| formula | system | method | remark | result |
|---|---|---|---|---|
| (001)-oriented Si with an otherwise H-saturated 2×1 surface reconstruction | reaction Sb(CH3)3(g) → Sb(CH3)2* + CH3* (dissociative adsorption) at the two atoms of one dimer (bare Si and bare Si), 2.36 nm² cell | r2SCAN+rVV10 | - | change in the cell's outward dipole (at the transition state, from the surface before the step) 0.79 e Å; Hirshfeld charge of the reacting Sb atom (at the transition state) 0.48 e; Hirshfeld charge of the reacting C atom (at the transition state) -0.17 e; change in the cell's outward dipole (with the products adsorbed, from the surface before the step) 0.34 e Å |
| clean AlAs(001)-c(4×4)β | reaction GaCl(g) → GaCl* (adsorption of a growth species), 1.28 nm² cell | r2SCAN+rVV10 | a bond of the slab itself opens | change in the cell's outward dipole (with the molecule adsorbed, from the slab before adsorption) -0.32 e Å |